Formula, Symmetry, Case, Method, Remark, Result, measured
Al2PtPd, #123, at the lattice parameters of Mg2PtPd, DFT (LDA), -, calculated bandgap energy 0.0 eV, -
LuBrI2, P21/m, -, PET-OMat-S (machine-learned potential), doubtful: it relaxed to a cell whose proportions differ from the given one's by over 8%, lowest optical-branch frequency at the BZ center (negative for an imaginary mode) 10.77 cm-1, -
ZnAl, #166, -, DFT-r2SCAN, -, cell parameter a 2.785 Å; length of lattice vector c 27.23 Å; ρ_calc 5.033 g/cm^3; mean nearest-neighbour (NN) spacing 2.752 Å, -
Ba6ZrSe8, Fm-3m, -, DFT-HSE06, -, calculated minimum direct band gap 2.779 eV, -
Zr3Pt2RhZn3, #189, -, PET-OMAD-S (machine-learned potential), without LO-TO splitting, highest phonon wavenumber at q = 0 (without LO–TO splitting) 223 cm-1, -
AgHgAsO4, #82, -, PBEsol+D3(BJ)+U, doubtful: the gap is so narrow that the bands may be crossed or inverted, calculated minimum direct band gap 0.659 eV, -
In4AlSb5, I-4, -, GW (G0W0@HSE06), -, calculated bandgap energy 0.8 eV, -
HfTa2C2, #71, -, MS-B86bl, -, volume per atom 14 Å³/atom, -
3R-NbSe2, -, "biaxial ε∥ = -0.5%, (0001) plane", PBEsol+DMFT, -, calculated bandgap energy 0.0 eV, "unstrained NbSe2 (2H, P63/mmc): band gap 0 eV (a metal, no gap)"
KAgGa2S4, #121, -, r2SCAN+D3(BJ), doubtful, hole conductivity effective mass (directional harmonic mean) 1.669 mₑ, -
AlBP2, #31, -, evGW0@r2SCAN, -, calculated minimum direct band gap 1.526 eV, -
CoNiCu, #107, -, EAM (force field), -, lowest optical-branch frequency at the BZ center (negative for an imaginary mode) 165.9 cm-1, -
SrLaAu2P2, #164, -, vdW-DF2, doubtful: it includes the strain energy of another functional's geometry, formation energy per atom -0.9 eV atom⁻¹, -
Mg2Zn3S2Se3, #160, -, optB86b-vdW, doubtful: it includes the strain energy of another functional's geometry, formation energy per atom -1.0 eV atom⁻¹, -
Li2SrSe2, #164, -, DFT-r2SCAN, -, volume per atom 23 Å³/atom, -
Hf4RhCd, #123, at the lattice parameters of Hf4RhIn, DFT-PBEsol, -, out-of-plane (c-axis) ρλ product 35.59 10⁻¹⁶ Ω m², -
Ag2H6N2IBr, #6, -, r2SCAN+D3(BJ), doubtful: it includes the strain energy of another functional's geometry, formation energy per atom -0.4 eV atom⁻¹, -
FrBe2BO3F2, #155, -, r2SCAN+D3(BJ), without LO-TO splitting, highest phonon wavenumber at q = 0 (without LO–TO splitting) 1300 cm-1, -
BeGa2SiN4, #121, at the lattice parameters of BeAl2SiN4, DFT-HSE06, -, calculated bandgap energy 4.7 eV, -
Be2CdS2Se, #36, -, DFT-PBEsol, -, volume per atom 18 Å³/atom, -
NbIrCo, P63/mmc, at 8 GPa, DFT-HSE06, -, density of electronic states g(E) within roughly 0.2 eV on either side of the Fermi level 0.498 states/eV per atom, -
Ruddlesden-Popper Ba2ZrO4, -, uniaxial strain ε = +1% along [100], DD-RSH-CAM, -, calculated bandgap energy 5.8 eV, -
α-PbO2, Pbcn, +0.5% uniaxial strain along [100], DFT-r2SCAN, -, d_max from O to its first coordination shell 2.237 Å; average strain perpendicular to the loading direction -0.229 %, -
Y2Sc4In2PN, #139, -, r2SCAN+D3(BJ)-ATM, doubtful: the cell and its end members may not have kept one structure, "energy of mixing ΔE_mix (reference states: YSc2InN and YSc2InP, both in space group P4/mmm) -6.973 meV per atom", -
MgS, #136, "biaxial ε∥ = -2%, (110) plane", HSE06+BSE, -, RI at 589 nm (incl. excitons) 2.229, "unstrained MgS (halite structure, Fm-3m): refractive index 2.27 (at 589 nm)"
AlAsSiSe, #156, uniaxial strain ε = +1% along [11-20], PET-MAD-S 1.6+D3(BJ) (machine-learned potential), -, volume per atom 24 Å³/atom, -
CaCdAg4, F-43m, -, DFT (LDA), -, formation energy per atom -0.2 eV atom⁻¹, -
Sr2AgO4, #139, -, MS-PBEl, -, density of electronic states g(E) within roughly 0.2 eV on either side of the Fermi level 0.096 states/eV per atom, -
Ca4BiTeSBr, I-4m2, -, rVV10, -, volume per atom 30 Å³/atom, -
PS2, #12, -, SCAN+rVV10, -, volume per atom 19 Å³/atom, -
AlGa3P3As, #160, -, DFT-r2SCAN, -, volume per atom 21 Å³/atom, -
CuAlTe2, I-42d, +1.5% biaxial strain in the (100) plane, DFT-PBEsol, -, strain energy Es 2.644 meV per atom; average in-plane stress (σxx + σyy)/2 (tensile > 0) 1.040 GPa, -